Simulation summary

At the DFT (r2SCAN) level, a neutral vacancy on the niobium sublattice (next to 3 C and 3 N) in NbHfCN [P3m1] (cell size N_atoms = 32) shows a mean radial shift ⟨Δr⟩ of the defect's first neighbours (negative if inward) of 0.088 Å and a maximum displacement of a host atom from its unrelaxed position of 0.123 Å.